Computed values

With r²SCAN, we obtain for YNiGa6 in P4/mmm a mean Bader basin volume (Y) of 16.9 Å³, a mean Bader basin volume (Ni) of 14.3 Å³ and a mean Bader basin volume (Ga) of 17.7 Å³.
Calculations on FrIrO₃ in P6₃/mmc with r²SCAN yield a mean Bader basin volume (Fr) of 38.7 Å³, a mean Bader basin volume (Ir) of 11.7 Å³ and a mean Bader basin volume (O) of 14.8 Å³.
Calculations on CaB₁₂C₂ in Imma with r²SCAN yield a mean Bader basin volume (Ca) of 10.5 Å³, a mean Bader basin volume (B) of 6.5 Å³ and a mean Bader basin volume (C) of 11.9 Å³.
Calculations on Mn2Ru(CN)6 in P-31m with r²SCAN yield a mean Bader basin volume (Mn) of 10.5 Å³, a mean Bader basin volume (Ru) of 12.8 Å³, a mean Bader basin volume (C) of 11.0 Å³ and a mean Bader basin volume (N) of 18.0 Å³.
Calculations on NaZn4Sb3 in P63/mmc with r²SCAN yield a mean Bader basin volume (Na) of 10.3 Å³, a mean Bader basin volume (Zn) of 18.1 Å³ and a mean Bader basin volume (Sb) of 38.6 Å³.
With r²SCAN, we obtain for Hf3Ti2Rh3 in P63/mcm a mean Bader basin volume (Hf) of 15.8 Å³, a mean Bader basin volume (Ti) of 10.5 Å³ and a mean Bader basin volume (Rh) of 23.4 Å³.
With r²SCAN, we obtain for Cr₂Ni₉Sn in P4/mmm a mean Bader basin volume (Cr) of 9.8 Å³, a mean Bader basin volume (Ni) of 11.6 Å³ and a mean Bader basin volume (Sn) of 14.5 Å³.
With r2SCAN+rVV10, we obtain for Sr₅As₃H in P6₃/mcm a mean Bader basin volume (Sr) of 20.4 Å³, a mean Bader basin volume (As) of 42.1 Å³ and a mean Bader basin volume (H) of 15.5 Å³.
With r²SCAN, we obtain for Sr₂Pt₄AgAs₃ in P4̄m2 a mean Bader basin volume (Sr) of 17.8 Å³, a mean Bader basin volume (Pt) of 23.1 Å³, a mean Bader basin volume (Ag) of 18.1 Å³ and a mean Bader basin volume (As) of 18.6 Å³.
Calculations on LaMnCoGe2 in I-4m2 with r²SCAN yield a mean Bader basin volume (La) of 21.6 Å³, a mean Bader basin volume (Mn) of 13.5 Å³, a mean Bader basin volume (Co) of 15.1 Å³ and a mean Bader basin volume (Ge) of 21.0 Å³.
With r2SCAN+rVV10, we obtain for SnAsSe₃ in P6₃mc a mean Bader basin volume (Sn) of 19.3 Å³, a mean Bader basin volume (As) of 18.2 Å³ and a mean Bader basin volume (Se) of 28.3 Å³.
Calculations on Ni4TiS4 in I-42m with r²SCAN yield a mean Bader basin volume (Ni) of 12.6 Å³, a mean Bader basin volume (Ti) of 9.0 Å³ and a mean Bader basin volume (S) of 20.1 Å³.
Calculations on SrAgSb in P2₁/m with r2SCAN+rVV10 yield a mean Bader basin volume (Sr) of 19.8 Å³, a mean Bader basin volume (Ag) of 23.9 Å³ and a mean Bader basin volume (Sb) of 36.9 Å³.
With r²SCAN, we obtain for Ca₂Au₃InGe₄ in P4̄m2 a mean Bader basin volume (Ca) of 14.7 Å³, a mean Bader basin volume (Au) of 26.3 Å³, a mean Bader basin volume (In) of 20.2 Å³ and a mean Bader basin volume (Ge) of 20.7 Å³.
Calculations on MgMn10N8 in C2/m with r²SCAN yield a mean Bader basin volume (Mg) of 5.0 Å³, a mean Bader basin volume (Mn) of 10.3 Å³ and a mean Bader basin volume (N) of 11.0 Å³.
Calculations on Rb₂PuF₅ in Pnma with r2SCAN+U yield a mean Bader basin volume (Rb) of 24.7 Å³, a mean Bader basin volume (Pu) of 18.5 Å³ and a mean Bader basin volume (F) of 16.4 Å³.